Simulation summary

O-covered Mo(110) (0.50 ML, threefold sites, 2×1), surface Mo atom (bonded to O and 10 Mo, and to 2 O of the adsorbate; 1.1 Å below the adsorbate-free surface's top heavy atom; Mo-O 2.23 Å, Mo-Mo 2.60 to 3.22 Å, Mo-adsorbate O 2.13 to 2.23 Å) beside reacted hexafluoroacetylacetone (enol) (split into C5HF6O2 (on Mo) and H (on O)), coverage 0.89 per nm² / PBEsol ΔSCF on r2SCAN+rVV10 geometries (remark: its lab check passed, but had no case like this; other products may be lower) / Mo 3d5/2 core-level binding energy relative to E_F (calibrated against one experimental peak) 228.26 eV / XPS chemical shift of Mo 3d5/2 from the substrate component 0.37 eV